Calculated properties

Task: estimate the r²SCAN result for interstitial hydrogen in amorphous indium tin zinc oxide (In:Sn:Zn = 4:1:1) (charge -1, with H bonded to In at 1.72 Å, and 2.32 Å from the nearest O) (remark: a learned potential made the glass; this method's wavenumbers just missed their lab check).
Answer: wavenumber of the stiffest harmonic H mode 1716 cm⁻¹ and Bader charge of H -0.33 e